With hybrid DFT (HSE06), we obtain for NaHoS2 (R-3m) an electronic permittivity of 4.65, a refractive index of 2.16, a birefringence of 0.242, a reflectance below the gap of 0.134 and an electronic polarisability of 11.7 Å³ per formula unit.
Calculations on Mg2ZnBN3 (P63/mmc) with hybrid DFT (HSE06) yield an electronic permittivity of 4.06, a refractive index of 2.02, a birefringence of 0.047, a reflectance below the gap of 0.113 and an electronic polarisability of 10.2 Å³ per formula unit.
With r²SCAN and r²SCAN+rVV10, we obtain for In4As3P (Pmm2) an electronic permittivity of 12.1, an ionic permittivity of 2.88, a refractive index of 3.48, a birefringence of 0.019, a reflectance below the gap of 0.306 and an electronic polarisability of 41.2 Å³ per formula unit.
With DFT (r2SCAN), we obtain for RbVO2(SO4) (P212121) an electronic permittivity of 3.11, an ionic permittivity of 6.10, a refractive index of 1.76, a birefringence of 0.176, a reflectance below the gap of 0.076 and an electronic polarisability of 13.3 Å³ per formula unit.
With DFT (r2SCAN), we obtain for BaSnGe3O9 (P-6c2) an electronic permittivity of 3.03, an ionic permittivity of 5.80, a refractive index of 1.74, a birefringence of 0.005, a reflectance below the gap of 0.073 and an electronic polarisability of 20.6 Å³ per formula unit.
With hybrid DFT (HSE06), we obtain for SrBON (P21/c) an electronic permittivity of 3.40, a refractive index of 1.84, a birefringence of 0.125, a reflectance below the gap of 0.088 and an electronic polarisability of 5.42 Å³ per formula unit.
With hybrid DFT (HSE06), we obtain for Sr2LaNbN4 (Pmn21) an electronic permittivity of 5.16, a refractive index of 2.27, a birefringence of 0.131, a reflectance below the gap of 0.151 and an electronic polarisability of 21.6 Å³ per formula unit.
With hybrid DFT (HSE06), we obtain for InAlN2 (I-42d) an electronic permittivity of 5.32, a refractive index of 2.31, a birefringence of 0.032, a reflectance below the gap of 0.156 and an electronic polarisability of 7.17 Å³ per formula unit.
With r²SCAN and r²SCAN+rVV10, we obtain for Ba2Bi2O2Te3 (C2/m) an electronic permittivity of 10.4, an ionic permittivity of 26.4, a refractive index of 3.23, a birefringence of 1.426, a reflectance below the gap of 0.278 and an electronic polarisability of 48.9 Å³ per formula unit.
With r²SCAN+U and HSE06, we obtain for Na2NiFeF7 (Imma) (remark: has imaginary modes) an electronic permittivity of 2.18, a refractive index of 1.48, a birefringence of 0.028, a reflectance below the gap of 0.037, an electronic polarisability of 9.27 Å³ per formula unit and a highest polar longitudinal frequency of 611 cm-1.
With hybrid DFT (HSE06), we obtain for C2H5KN3O3PS2 (P-1) an electronic permittivity of 2.82, a refractive index of 1.68, a birefringence of 0.119, a reflectance below the gap of 0.064 and an electronic polarisability of 19.7 Å³ per formula unit.
Calculations on hexagonal NiSe with PBEsol+U yield an electronic permittivity of 19.3, an ionic permittivity of 3.58, a refractive index of 4.39, a birefringence of 0.142, a reflectance below the gap of 0.396 and an electronic polarisability of 6.68 Å³ per formula unit.